Calculated properties

Mo3 Os1 Pt2 (space group Pmma), (001) facet, slab: large by RPBE → energy of adsorption of H₂O (GGA-RPBE) -0.24 eV, energy of adsorption of NH₃ (GGA-RPBE) -0.69 eV, DFT-RPBE adsorption energy of H₂O relative to that of NH₃ 0.45 eV
Ca9 O9 W2 (space group P4/nmm), (001) facet by RPBE → energy of adsorption of H₂O (GGA-RPBE) -0.77 eV